| crystal | space group | system | functional | remark | ω_max(Γ) [cm-1] |
|---|---|---|---|---|---|
| ICl3 | P-1 | - | HSE06+D3 | without LO-TO splitting | 356 |
| Ba2V2Se2OF2 | I4/mmm | uniaxial [100] strain of +1.5%, laterally clamped | SevenNet-0 (machine-learned potential) | not the ground state; without LO-TO splitting | 229 |
| NaTlFe2S4 | C2 | - | GGA-PBEsol | without LO-TO splitting | 414 |
| In4P3As | P3m1 | - | HSE06 hybrid DFT | without LO-TO splitting | 337 |
| K3LuTa2O8 | P-3m1 | in the K3LuV2O8 lattice | r2SCAN meta-GGA | without LO-TO splitting | 953 |
| MgCdPt2O6 | R3 | - | GGA-PBEsol | without LO-TO splitting | 607 |
| Zn2Cu | P4/nmm | - | HISS | without LO-TO splitting | 210 |
| Mg2PH | R-3m | - | PET-MAD-S 1.6+D3(BJ) (machine-learned potential) | without LO-TO splitting | 1826 |
| Cd3MgS3Se | R3m | - | r2SCAN meta-GGA | without LO-TO splitting | 327 |
| LuFCl2 | C2/c | 12 GPa | r2SCAN meta-GGA | without LO-TO splitting | 564 |
| Sc2Cu3In2 | R-3m | - | MACE-MPA-0 (machine-learned potential) | without LO-TO splitting | 200 |
| LaV2CoIr | Cmcm | in the LaTi2CoIr lattice | GGA-PBEsol | without LO-TO splitting | 308 |